Calculations on Mg$_3$N$_2$ in P$\bar{3}$m1 with PET-OMat-S (machine-learned potential) yield an E$_{form}$ of -0.7 eV/atom. In the lab, Mg3N2 (cubic, Ia-3) shows a formation enthalpy of -461 kJ/mol.
Calculations on Ag2TiWO6 in R3 with PBEsol+U yield a calculated energy band gap of 2.0 eV.
Calculations on ScRh$_4$Al$_3$ in Pmmm with MS-PBEl yield an E$_{form}$ of -1.1 eV/atom.
Calculations on TiV$_2$Cr in Immm with HSE06 hybrid DFT yield an E$_{form}$ of 0.2 eV/atom.
With DFT-LDA, we obtain for MoRuIrO$_6$ in P3m1 (-3.6% biaxial strain in the (0001) plane, other dimensions held) a net magnetic moment μ of 0.2 μB/atom.
Calculations on cubic BaNbO$_3$ (+1% biaxial strain in the (111) plane, other dimensions held) with r2SCAN meta-GGA yield an average nearest-neighbor distance of 2.232 angstrom, a minimum first-shell distance around Nb of 2.063 angstrom and a longest Nb bond length in the first coordination shell of 2.063 angstrom.
With DFT-LDA, we obtain for ordered Cd$_{0.75}$Hg$_{0.25}$Se in Pm an atomic volume of 28 Å^3/atom.
Calculations on Ca2Ir4CdSi3 in P-4m2 with SevenNet-l3i5 (machine-learned potential) yield an elastic constant C$_{11}$ of 183.8 GPa, an elastic constant C$_{12}$ of 132.4 GPa, an elastic constant C$_{13}$ of 123.6 GPa, an elastic constant C$_{33}$ of 174.9 GPa and an elastic constant C$_{44}$ of -9.84 GPa.